Computed values

revTPSS predicts that Sn3CdS4 (Pm-3m, #221) (biaxially strained by -2.4% in the (001) plane, cell otherwise fixed) has an electronic DOS in a window of about ±0.2 eV centered on the Fermi energy of 0.150 states/eV per atom.
PET-OMAD-S (machine-learned potential) predicts that Ga5Al2As4Bi3 (R3m, #160) has a G_VRH of 24.79 GPa, an E_Hill of 63.75 GPa, a single-crystal elastic constant C11 of 83.06 GPa, a single-crystal elastic constant C12 of 31.97 GPa, a single-crystal elastic constant C13 of 29.48 GPa and a single-crystal elastic constant C33 of 99.37 GPa.
vdW-DF2 gives SiI3 (R-3, #148) a CBM effective mass of 1.15 m_e.
GGA-PBEsol gives PtCu3Al4 (Im-3m, #229) an electronic DOS in a window of about ±0.2 eV centered on the Fermi energy of 0.209 states/eV per atom.